Computed values

crystal	space group	system	theory	remark	result	observed
AgAuF₆	P312	-	r2SCAN+D3(BJ)-ATM	-	computed widest gap near the Fermi level 0.771 eV; computed gap between filled and empty levels 0.771 eV	-
Hf₃S₂Se₃Te	Cm	neutral tellurium self-interstitial, 27-atom simulation cell	HSE06+D3(BJ)	-	computed widest gap near the Fermi level 0.874 eV; computed gap between filled and empty levels 0.874 eV	-
Al₂BAs₃	Imm2	-	HSE06	-	computed widest gap near the Fermi level 1.416 eV; computed gap between filled and empty levels 1.416 eV	-
SiO2	Cc	-	rev-vdW-DF2	-	computed widest gap near the Fermi level 5.386 eV; computed gap between filled and empty levels 5.386 eV	SiO2 (amorphous, fused silica): band gap = 9.0 eV (298 K)
Ga₂MgGeN₄	I4̄2m	sulfur on the nitrogen site, with 12.5% sulfur	HSE06	doubtful: the cells may differ in a second way, such as a distortion that only some of them made, so their differences needn't come from the stated change	computed widest gap near the Fermi level 2.351 eV	-
SnHfS₂Se₂	P3̄m1	bismuth on the tin site, 1/4 substitution	rev-vdW-DF2	-	computed widest gap near the Fermi level 0.222 eV; computed gap between filled and empty levels 0.000 eV	-
AlGa₅P₅As	P3m1	neutral arsenic-on-gallium antisite (site 3 of 5), 48-atom simulation cell	CAM-B3LYP	-	computed widest gap near the Fermi level 2.513 eV; computed gap between filled and empty levels 2.513 eV	-
rutile SnO2	P42/mnm	Zr substituting for Sn, 25% Zr	GAM	-	computed widest gap near the Fermi level 1.588 eV; computed gap between filled and empty levels 1.588 eV	undoped SnO2 (P42/mnm): band gap = 3.6 eV (bulk)